{"formula": "Fe2PtPd", "sg": "No. 123", "case": "biaxial ε_∥ = -2%, (100) plane", "xc": "GGA-PBE", "net magnetization [μB/atom]": 1.61}
{"formula": "ilmenite-type MnNiO3", "case": "uniaxial strain ε = +1.5% along [1-100]", "measured": "unstrained MnNiO3 (R-3): saturation moment per atom = 0.152 μB (0 K)", "xc": "GGA-PBE", "remark": "not the ground state", "net magnetization [μB/atom]": 1.00}
{"formula": "Ta4Cr2N3", "sg": "No. 12", "xc": "GGA-PBEsol", "net magnetization [μB/atom]": 0.21}
{"formula": "BaPbRu2O6", "sg": "No. 44", "xc": "HSEsol", "net magnetization [μB/atom]": 0.40}
{"formula": "LaFeS3", "sg": "No. 221", "xc": "revPBE", "net magnetization [μB/atom]": 0.57}
{"formula": "Ba2RuNbO6", "sg": "No. 123", "case": "biaxial ε_∥ = +1.5%, (110) plane", "xc": "vdW-DF2", "net magnetization [μB/atom]": 0.12}
{"formula": "gaspéite (NiCO3)", "xc": "MS2", "net magnetization [μB/atom]": 0.00}
{"formula": "Li4V3Cr5O16", "sg": "No. 8", "xc": "PBE+U", "net magnetization [μB/atom]": 0.61}
{"formula": "CdNiO2", "sg": "No. 47", "xc": "LDA", "net magnetization [μB/atom]": 0.00}
{"formula": "Sr2TiRuO6", "sg": "P4/mmm", "xc": "LDA", "remark": "doubtful", "net magnetization [μB/atom]": 0.02}
{"formula": "CrVO3", "sg": "No. 155", "xc": "GGA-PBE", "net magnetization [μB/atom]": 0.00}
{"formula": "VZrSe4", "case": "two-dimensional crystal, in-plane ε_xx = ε_yy = +3.6%", "xc": "GGA-PBE", "net magnetization [μB/atom]": 0.18}